Calculated properties

| formula | space group | method | remark | formation enthalpy [eV atom⁻¹] |
|---|---|---|---|---|
| SnCd3Te4 | I-42m | GGA-PBEsol | - | -0.24 |
| ZnSbI | Cmcm | PET-OMat-S+D3(BJ) (machine-learned potential) | - | -0.39 |
| orthorhombic Pb₃ZnSTe₃ | Amm2 | r2SCAN+rVV10+SOC | - | -0.41 |
| tetragonal Ti₃TaIn₂ | P4/mmm | r²SCAN | - | -0.20 |
| tetragonal Rb₅KO₂Te | P4/mmm | LAK | doubtful: it includes the strain energy of another functional's geometry | -1.12 |
| tetragonal W₃Ti | P4/mmm | PET-OMAD-S (machine-learned potential) | - | -0.04 |
| tetragonal Y₃Ir₂Cu | P4/mmm | GGA-PBEsol | - | -0.59 |
| ZrMoSe3Te | P3m1 | rSCAN | doubtful: it includes the strain energy of another functional's geometry | -0.84 |
| trigonal Hf₂Zr₂S₃Se₅ | P3m1 | r2SCAN+SOC | doubtful: it includes the strain energy of another functional's geometry | -1.66 |
| trigonal LiScTe₂ | P3m1 | RPA@r2SCAN | doubtful: it includes the strain energy of another functional's geometry | -1.33 |
| LaPdGa2Si | I4mm | r2SCAN+rVV10+SOC | - | -0.81 |
| BaCaAu2P2 | P-3m1 | revTPSS | doubtful: it includes the strain energy of another functional's geometry | -0.87 |
| monoclinic MgHgS₂ | Cm | HSE | - | -0.83 |
| In3GaPAs3 | R3m | DFT-LDA | - | -0.20 |
| tetragonal Al₃BP₄ | P4̄m2 | GGA-PBEsol | - | -0.36 |
| orthorhombic Ca₄Bi₆O₁₃ | Amm2 | MS-PBEl | doubtful: it includes the strain energy of another functional's geometry | -1.74 |
| rhombohedral Li₃NbS₃Te | R3m | SevenNet-0 (machine-learned potential) | - | -1.02 |
| tetragonal TaNb₂Al | P4/mmm | r2SCAN+SOC | - | -0.20 |
| CNAS (Ca₃Al₃Si₂NbO₁₄) | - | GGA-PBEsol | - | -3.06 |
| trigonal Cu₃Ir₄Ga₂ | P3̄m1 | GGA-PBEsol | - | -0.07 |
| monoclinic SiGe₉ | Cm | MACE-MPA-0 (machine-learned potential) | - | 0.00 |
| BaPtGe3 | I4mm | DFT-LDA | - | -0.71 |
| tetragonal CaSiO₂S | P4mm | GGA-PBEsol | - | -2.32 |
| trigonal TiSnPtS₆ | P3m1 | r2SCAN+D3(BJ) | - | -0.88 |
| orthorhombic Al₅Bi₃Se₃ | Pmm2 | r²SCAN | - | -0.40 |
| monoclinic ZrTeSe₄ | C2/m | r2SCAN+D3(BJ) | - | -0.77 |
| perovskite RbVF₃ | - | GGA-PBEsol | - | -2.60 |
| orthorhombic Mg₂CdZnTe₄ | Amm2 | r2SCAN-L | - | -0.76 |
| orthorhombic Nb₃Pd | Cmmm | WC | doubtful: it includes the strain energy of another functional's geometry | -0.18 |
| rhombohedral barium bismuthate | - | DFT-LDA | - | -2.20 |
| rhombohedral ZrTiBSe | R3m | PET-OMat-S (machine-learned potential) | - | -0.95 |
| KNaS | P63/mmc | r²SCAN | - | -1.25 |